First-principles data

With RPBE, we obtain for one Mo adatom on the W(110) surface biaxially compressed by 1.5% (remark: the same calculation in r2SCAN+rVV10 missed its lab check on metal adatoms) an adsorption energy from the free atom (negative if bound) of -5.049 eV. Calculations on an isolated Cu adatom on a monolayer of Ni grown pseudomorphically on Cu(100) with PBEsol (remark: the same calculation in r2SCAN+rVV10 missed its lab check on metal adatoms; the added element's arrangement is assumed) yield an adsorption energy from the free atom (negative if bound) of -3.829 eV. Calculations on a single Ge adatom on bare θ-TaN(0001), ending in Ta with rev-vdW-DF2 (remark: not checked against measurements) yield an adsorption energy from the free atom (negative if bound) of -4.977 eV. Calculations on Cl/Al(111) (single adatom) with r2SCAN+rVV10 (remark: not checked against measurements) yield an adsorption energy from the free atom (negative if bound) of -3.632 eV. With RPBE, we obtain for Cl/Ir(111) (single adatom) (remark: not checked against measurements) an adsorption energy from the free atom (negative if bound) of -2.505 eV. With r2SCAN+rVV10, we obtain for a single Mo adatom on Co(0001) with Al in a quarter of its top layer (remark: this method missed its lab check on metal adatoms; the added element's arrangement is assumed) an adsorption energy from the free atom (negative if bound) of -3.285 eV. With r2SCAN+rVV10, we obtain for a single Ir adatom on Si(111), with one Cl on each top Si atom (remark: this method missed its lab check on metal adatoms; it lies within the top layers, so is no ordinary adatom; may depend on the cell and k-mesh) an adsorption energy from the free atom (negative if bound) of -5.710 eV. Calculations on a single Sn adatom on graphene with r2SCAN+rVV10 (remark: this method missed its lab check on metal adatoms) yield an adsorption energy from the free atom (negative if bound) of -0.460 eV. With r2SCAN+rVV10, we obtain for a single Cu adatom on Co(1 ML, pseudomorphic)/Ru(0001) (remark: this method missed its lab check on metal adatoms; a lower site may have been missed; the added element's arrangement is assumed) an adsorption energy from the free atom (negative if bound) of -3.479 eV. Calculations on Ag/Pd(100) (single adatom) with PBEsol (remark: the same calculation in r2SCAN+rVV10 missed its lab check on metal adatoms) yield an adsorption energy from the free atom (negative if bound) of -3.066 eV. Calculations on a single Cu adatom on Ru(1 ML, pseudomorphic)/Ta(110) with PBEsol (remark: the same calculation in r2SCAN+rVV10 missed its lab check on metal adatoms; the clean slab's structure differs between functionals; the added element's arrangement is assumed) yield an adsorption energy from the free atom (negative if bound) of -3.888 eV. With rev-vdW-DF2, we obtain for a single Zn adatom on bare α-quartz SiO2(0001), closed by siloxane bridges (remark: the same calculation in r2SCAN+rVV10 missed its lab check on metal adatoms) an adsorption energy from the free atom (negative if bound) of -0.100 eV. Calculations on a single Pt adatom on 1L-MoS2 with r2SCAN+rVV10 (remark: this method missed its lab check on metal adatoms) yield an adsorption energy from the free atom (negative if bound) of -3.106 eV. Calculations on a single Mo adatom on Rh(111) under 1.5% of biaxial compression with PBEsol (remark: the same calculation in r2SCAN+rVV10 missed its lab check on metal adatoms) yield an adsorption energy from the free atom (negative if bound) of -5.503 eV. With r2SCAN+rVV10, we obtain for a single Cu adatom on the Mo(110) surface whose outermost layer is one-quarter Ge (remark: this method missed its lab check on metal adatoms; the added element's arrangement is assumed) an adsorption energy from the free atom (negative if bound) of -3.420 eV. Calculations on a single F adatom on clean TiN(100) with rev-vdW-DF2 (remark: not checked against measurements) yield an adsorption energy from the free atom (negative if bound) of -5.517 eV. With r2SCAN+rVV10, we obtain for Co/Nb(110) (single adatom) (remark: this method missed its lab check on metal adatoms; functionals disagree on its spin) an adsorption energy from the free atom (negative if bound) of -4.100 eV. Calculations on one Cl atom adsorbed on bare β-Mo2N-type tetragonal W2N(001) with rev-vdW-DF2 (remark: not checked against measurements; the surface is metastable, as it has a lower form) yield an adsorption energy from the free atom (negative if bound) of -4.218 eV. With PBEsol, we obtain for an isolated Cu adatom on clean β-Si3N4(0001) (remark: the same calculation in r2SCAN+rVV10 missed its lab check on metal adatoms; the surface is metastable, as it has a lower form) an adsorption energy from the free atom (negative if bound) of -3.603 eV. With r2SCAN+rVV10, we obtain for one Cu adatom on a bare (010)-oriented NiSi surface (Pnma cell with its shortest axis along b) (remark: this method missed its lab check on metal adatoms; the adatom is metastable, as it's lower once it enters or rearranges the surface; the thin slab distorts; the surface is metastable, as it has a lower form) an adsorption energy from the free atom (negative if bound) of -4.253 eV.